1. initially bare anatase TiO2(101), after adsorbing 5.2 HCl per nm², 1.16 nm² cell: r2SCAN+rVV10 vacuum level offset between the modified and unmodified surfaces (modified minus unmodified), referenced to the bulk-like region of the slab 0.81 eV
2. entrance-channel complex of the gas-phase BCl3 + CH3OH → BCl2OCH3 + HCl protolysis, multiplicity = 1: PBE0-D3(BJ)//ωB97X-D3(BJ) (remark: not checked against measurements) H − H(separated reactants) at 298 K -49.3 kJ mol⁻¹
3. amorphous Si3N4 film surface with NH2 and NH site densities of 4.3 and 4.3 nm⁻², respectively, bis(acetylacetonato)dioxomolybdenum adsorbed on a full inhibitor layer of acetylacetone (enol) (bound by Hacac + NH2* → C5H7O2* + NH3; 3.4 per nm²), less one molecule per cell,, 1.16 nm² slab cell, gas phase at 10 Pa: transition-state theory on ωB97M-V//r2SCAN+rVV10 (remark: not checked against measurements; crowded by its periodic images; one patch of a glass that a learned potential made; the slab has a lower form; with estimated vibrations) log10 θeq of the intact molecule at 250 °C, neglecting reactions -4.3
4. atomic H adsorbed on Mo(110) precovered with 24.0 B per nm², 1.75 nm² cell: RPBE//rev-vdW-DF2 (remark: the same calculation in rev-vdW-DF2 missed its lab check on clean surfaces; the search may have missed a lower arrangement of the layer; the clean surface's cell may differ in width) E_ads − E_ads(clean surface), positive if weaker -0.17 eV
5. hydroxylated monoclinic ZrO2(-111), with 4.5 bridging OH per nm², reaction MoOCl4 → MoOCl3* + Cl*, 1.33 nm² cell, gas at 10 Pa: transition-state theory on optB88-vdW//r2SCAN+rVV10 (remark: r2SCAN+rVV10 missed its lab check on sticking probabilities; includes a rearrangement of the surface; with estimated vibrations) log10 of the rate constant from the adsorbed state in s⁻¹ at 250 °C 6.4
6. α-Al2O3 [R-3c], C on Al's site next to interstitial O, charge -1, atom: C with 3 O at 1.17 to 1.41 Å, part of the defect: PBEsol ΔSCF on r2SCAN geometries (remark: such values missed their lab check; less sure, as charge may have moved towards the hole) C 1s binding energy minus that of carbon substituting for aluminum in charge state +1 -2.82 eV
7. H-transfer step from adsorbed CH3CH(CH3)OH to the Rh(111) surface, CH3CH(CH3)OH* → CH3CH(CH3)O* + H*: optB88-vdW//rev-vdW-DF2 (remark: the same calculation in rev-vdW-DF2 missed its lab check) forward activation barrier from the adsorbed reactant 0.84 eV, apparent activation barrier, referenced to the gas-phase reactant -0.06 eV
8. O vacancy near the amorphous HfO2/amorphous SiO2 interface, 5.5 Å into the amorphous HfO2 from interface 1, total charge +2, reaction: H in the O vacancy + H on a nearby anion → the vacancy + H2: r2SCAN (remark: one path at one site in one model; the products have a lower arrangement; only H's modes are counted; not checked against measurements) ΔZPE of the forward barrier for H -0.108 eV, ΔZPE of the forward barrier for D -0.077 eV, ΔZPE of the reverse barrier with hydrogen -0.021 eV, zero-point energy correction to the reverse barrier for deuterium -0.015 eV, ZPE correction to the reaction energy (H) -0.088 eV, change in reaction energy due to zero-point energy, deuterated -0.062 eV
9. amorphous silicon oxycarbide with 9% C and no H (modelled as Si42C10O64), reaction Si-O + H2O → Si-OH + H-O of one molecule with one Si-O bond, at one 1.67 Å bond picked for a low transition state, with the attacked Si bonded to 4 O, and the leaving O to 2 Si at an angle of 133° to the bond: r2SCAN+rVV10 (remark: the glass is a bond-switching model) ZPE correction to the barrier measured from the separated reactants (free gas and empty glass) 0.01 eV, ZPE correction to the reaction energy (from the gas-phase molecule and pristine glass) 0.12 eV
10. reaction Al(iPr-amd)I2* → AlI2* + iPr-amd* on Al-terminated θ-CuAl2(001), iPr-amd: N,N'-diisopropylacetamidinate: rev-vdW-DF2 (remark: the saddle has no imaginary mode on a rigid slab; the surface itself rearranges; further bonds break past the saddle) transition-state Al–N bond length for the bond being broken 3.31 Å, Bader charge on the adsorbate in the transition state (net) -2.52 e, zero-point energy contribution to the forward activation barrier -0.06 eV
11. TaSi2 [P6_222], manganese-on-tantalum substitution: r2SCAN Bader charge on Mn 0.48 e, atomic magnetic moment of manganese 2.62 μB, relaxation volume ΔV_rel -4.6 Å^3, minimum Mn-Si distance 2.55 Å, minimum Mn-Ta distance 3.24 Å
12. one excess H2O in molecular or dissociated (2 OH) form in a-InGaZnO (In/Ga/Zn = 3/1/2), at a site beside a void where it rests at charge 0 as two hydroxyls, with O bonded to Zn at 1.90 Å, Zn at 1.96 Å, and O bonded to Zn at 1.93 Å, Zn at 2.04 Å, Zn at 2.13 Å: HSE06 (remark: a learned potential made the glass; not checked against measurements, and a related check on crystals missed; one site in one model; includes a lasting rearrangement of the glass) ΔE(molecule → 2 OH) -1.24 eV
13. atomic H adsorbed on Ru(0001) precovered with 0.6 cymene per nm², 1.59 nm² cell, cymene: p-cymene: r2SCAN+rVV10//rev-vdW-DF2 (remark: the same calculation in rev-vdW-DF2 missed its lab check on clean surfaces) E_form (ref. H2(g)) -0.66 eV
14. amorphous SiO2 with 1.4 free OH per nm², reaction Si* + CH3OH(g) → Si(OCH3)* + H* (on O) at a top Si atom (originally bonded to 4 O), 1.45 nm² cell: r2SCAN+rVV10 (remark: not checked against measurements; one patch of a glass that a learned potential made; the site is in a strained three-membered ring; the surface is metastable, as it has a lower form) reaction energy of ligand uptake -1.93 eV
15. the Nb adatom on Si-terminated C40 NbSi2(10-11), top atoms shifted to the lowest form found in the cut's own cell: r2SCAN + transition-state theory with r2SCAN vibrations (remark: this method missed its lab check on pure metals' adatoms; its lowest form is Nb on Si's site plus Si adatom; a lower path may exist; uses lower magnetic states in which it wasn't relaxed; this form of the face wouldn't be stable in equilibrium) log10 D_defect (cm²/s) at 300 °C, ⊥ [010] -18.5, common logarithm of the surface mass-transport product δD (cm³/s) across [010] in stoichiometric material at 100 °C -49.8, common logarithm of the surface mass-transport product δD (cm³/s) across [010] in stoichiometric material at 300 °C -35.9, common logarithm of the surface mass-transport product δD (cm³/s) across [010] in stoichiometric material at 400 °C -32.0
16. (2×1)-reconstructed Si(100) surface with each dimer atom capped by one H, Cl atom (in Cl3Ge; bonded to Ge; one of 3 alike) of reacted GeCl4 (split into Cl3Ge (on Si) and Cl (on Si)), adsorbate coverage of 0.85 per nm²: r2SCAN+rVV10 (remark: other products may be lower) bond length d(Cl-Ge) 2.15 Å, height h above the top non-H atom of the adsorbate-free slab 3.2 Å
17. Mg-substituted polar orthorhombic HfO2 with Mg on 3.12% of cation sites and 1.56% of the O sites vacant to compensate it, zero stress, one Hf31MgO63 special quasirandom structure (SQS): r2SCAN mean static k value at fixed strain 21.4, static dielectric constant for E ∥ a (long axis), clamped cell 18.9, strain-clamped static dielectric constant εbb 22.9, polar-axis (c) static dielectric constant, strain-clamped 22.3
18. Cl adsorbed on clean Ge(100)-p(2×2) with tilted dimers, 3.1 atoms/nm², removal of one surface atom as GeCl2(g), A = 1.28 nm² per surface cell: RPBE//r2SCAN+rVV10 (remark: not checked against measurements; an upper bound) ΔE_removal at the most favorable site found, with any ligands drawn from the surface 2.06 eV
19. 5-atom Mo cluster on bare C54-TiSi2(001), putative global minimum, unreacted with the surface: r2SCAN+rVV10 (remark: this method missed its lab check; rests on an intact structure that is metastable against reacting with the surface; the thin slab distorts; the surface is metastable, as it has a lower form) energy gain per atom on clustering of isolated adatoms (positive if clustering is favourable) 0.84 eV, E_(N−1) + E1 − EN (adsorbed clusters and isolated adatom) 0.78 eV, formation energy per atom relative to the bulk metal 1.27 eV, Eb = (E_slab + n E_atom − E_cluster/slab)/n 4.71 eV, splitting energy into 3-atom + 2-atom adsorbed clusters 1.79 eV
20. gaseous YCl3(SMe2), name: trichloro(dimethyl sulfide)yttrium: r2SCAN-D4//ωB97X-D3(BJ) (remark: not checked against measurements; not a one-electron transition, so may not be a spectrum's first strong band) VDE (anion optimizes to a loose complex of fragments) 4.54 eV
21. Sr-doped tetragonal (P42/nmc) ZrO2 with Sr on 3.12% of cation sites and compensating vacancies on 1.56% of O sites, polar-phase (111) in-plane lattice, ε∥ = +2%, this phase in its lowest-energy epitaxial orientation, single quasirandom Zr31SrO63 supercell: LDA (remark: the same calculation in r2SCAN+rVV10 missed its lab check; the tetragonal cell is distorted, and is tetragonal only on average) relative energy (polar Pca2_1 film = 0) -7.4 meV per formula unit
22. gaseous Mg(thd)2, thd: 2,2,6,6-tetramethyl-3,5-heptanedionato: PBE0-D3(BJ) dipole moment 0.00 D, HOMO energy level -6.61 eV, computed HOMO–LUMO gap 5.38 eV, E_ZPE 1485.6 kJ mol⁻¹, S°_298 810 J/(mol K), strongest IR band position (harmonic) 1633 cm-1
23. HfCl4 adsorbed on bare Nb(110), coverage 0.81 per nm², intact: r2SCAN+rVV10 (remark: partly dissociated, with a bond stretched by over 18%; at best metastable, as a reacted form is lower in r2SCAN+rVV10) closest bonding distance of adsorbate Cl to surface Nb 2.61 Å, closest bonding distance of adsorbate Hf to surface Nb 2.77 Å, largest Hf-Cl bond length change, adsorbed minus free molecule 0.418 Å
24. the fourth transition state in the aqueous cleavage of the Si-N bond of Si(NH2)2F-NHSiH3 (a cluster model of silicon nitride) by HF, 3 further explicit waters, etchant at 1 mol/L, associative path; at this point: H transfer: B3LYP-D4/C-PCM length of the Si–N bond to the leaving group 1.913 Å, imaginary frequency (absolute value) 736 cm-1
25. non-crystalline InGaZnO4, O atom (bonded to 1 In, 1 Ga and 1 Zn at 1.83 to 2.17 Å) (the lower in coupling of 2 such), quenched structure 4, no defects: r2SCAN with semicore states (remark: such values missed their lab check; a learned potential made the glass) ¹⁷O quadrupolar coupling constant C_Q 3.32 MHz
26. •Si≡N3 defect near the interface of Si3N4 on polar-face GaN, 1.0 Å into the amorphous Si3N4 from interface 2, the N face, (000-1), of GaN against Si3N4, total charge 0, reaction: Si• + H2O → Si-OH + H: LC-ωPBE (remark: one path at one site in one model; the released atom ends up bonded, not free; not checked against measurements) EIS − E(DB⁰) − E(H2O, gas) 0.63 eV, energy at the top of the minimum-energy path relative to the unreacted neutral dangling bond and isolated H2O 1.27 eV
27. BaAs3 [C2/m], r2SCAN structure, axes c < b < a: PBEsol + Boltzmann transport with a constant mean free path (remark: the same calculation in r2SCAN missed its lab check; without dispersion, so weakly bound layers or chains may lie too far apart; it has a gap, or nearly one, in some functional, so may be no metal; so anisotropic that a polycrystal's value can lie far from the mean) ordinary Hall coefficient R0 in the weak-field limit at 295 K, averaged over directions (negative for electron-like carriers) -35.2 ×10⁻¹⁰ m³/C
28. polar orthorhombic (Pca21) Hf0.5Zr0.5O2 with Y on 12.5% of the cation sites and Nb on 12.5% of the cation sites, stress-free, one quasi-random Hf12Zr12Y4Nb4O64 cell, uniform polarization reversal through the tetragonal structure: r2SCAN+rVV10 (remark: this method missed its lab check; real films switch at far lower fields) homogeneous-switching coercive field from the path's steepest slope, forward 8.4 MV/cm, theoretical intrinsic coercivity from the steepest slope of the polarization-reversal path, backward 10.0 MV/cm
29. the gas-phase dissociative ionization e⁻ + AlH2(NEtMe2) → AlH2 + NEtMe2⁺ + 2 e⁻: PBE0-D3(BJ)//ωB97X-D3(BJ) (remark: not checked against measurements) 0 K thermochemical threshold energy 8.62 eV
30. Ge–H bond rupture by F⁻(aq) in the Ge model cluster Ge(GeH3)3–H, reactants plus 3 explicit H2O, etchant conc. 1 M, direct non-adduct route: ωB97M-V/SMD//B3LYP-D4 (remark: this method missed its lab check) electronic energy ΔE of the prereaction complex referenced to the free reactants -25.2 kJ mol⁻¹, electronic energy of the transition state relative to the separated reactants (Ge-F forms, Ge-H breaks and H transfer) 124.3 kJ/mol, E_elec(PC) rel. to isolated reactants 26.8 kJ mol⁻¹
31. F_ad on free-standing ML GaSe: dielectric-dependent range-separated hybrid r2SCAN favoured charge state q for EF in the middle of the gap 0.00 e, highest thermodynamically stable charge state 1 e, lower end of the range of stable charges -1 e
32. gas-phase reaction AlCl3 + HI → AlCl2I + HCl: transition-state theory with Eckart tunneling on ωB97M-V//ωB97X-D3(BJ) (remark: this method missed its lab check on rates) log10 of the high-pressure-limit rate constant (cm³ molecule⁻¹ s⁻¹) at 100 °C -14.1, log10 of the high-pressure-limit rate constant (cm³ molecule⁻¹ s⁻¹) at 200 °C -13.8, log10 of the high-pressure-limit rate constant (cm³ molecule⁻¹ s⁻¹) at 300 °C -13.6, log10 of the high-pressure-limit rate constant (cm³ molecule⁻¹ s⁻¹) at 400 °C -13.5